DFT results

4H-silicon carbide, Fᵢ, 4H polytype, charge state -1 / PBEsol (remark: from a small supercell, whose images affect the defect strongly) / F–Si distance to the 3 nearest Si neighbors 1.88 Å / k_stretch(F–Si) for the 3 nearest Si atoms 1.8 eV/Å² / F–C distance to the 3 nearest C neighbors 2.25 Å / k_stretch(F–C) for the 3 nearest C atoms 6.8 eV/Å² / F–C distance (4th to 6th nearest C atoms) 2.29 Å / F–C stretching force constant for the 4th to 6th nearest C atoms 7.1 eV/Å²